Simulation summary

Compound  Symmetry  Theory  Remark  Result
ErLiO2  I4_1/amd  DFT (r2SCAN)  -  bulk modulus B 114 GPa
Zn20Co2Zr  Fd-3m  DFT (r2SCAN)  -  4d-projected electron count per Zr site in the occupied bands 4.1; normalized first moment of the occupied Zr 4d projected density of states about EF -1.93 eV; 3d-projected electron count per Co site in the occupied bands 8.3; normalized first moment of the occupied Co 3d projected density of states about EF -1.65 eV; 3d-projected electron count per Zn site in the occupied bands 10; normalized first moment of the occupied Zn 3d projected density of states about EF -7.69 eV
HgSr2I4  R-3m  r2SCAN+rVV10  -  NN Sr–I separation 3.28 Å; NN Hg–I separation 3.94 Å
Li4MnTaO6  C2  r2SCAN+U  -  on-site magnetic moment m_Mn 3.31 μB
maricite-type FeNaPO4  -  r2SCAN+U  -  E_form -2.27 eV per atom
PuFeCd2O6  R-3  r2SCAN+U  -  depth of the opposite-spin VBM below the overall VBM 0.64 eV; fully spin-polarised energy range at the bottom of the conduction band 0.59 eV
Li4GdTcO6  C2  DFT (r2SCAN)  -  hole effective mass along the a axis 4.7 m_0; hole effective mass along the b axis 37 m_0; out-of-plane hole effective mass (⊥ ab) 43 m_0
SnY5Se4  I4/m  r2SCAN+rVV10  -  wavelength of the reflectance dip 720 nm; reflectance at the dip minimum 18 %
CaPt2SnSb  P21/m  DFT (r2SCAN)  -  color coordinate L* 79; a* -2; CIELAB yellow-blue coordinate b* 18; C* value in CIELAB color space 18
Rh2CeB2C  I4/mmm  DFT (r2SCAN)  -  E_form -0.69 eV per atom
SmSrCsCl6  P-31c  hybrid DFT (HSE06)  4f levels left out  calculated band gap 6.80 eV
PbMnTeO6  P312  r2SCAN+U  -  unsigned on-site spin magnetic moment (Mn, w/ SOC) 2.63 μB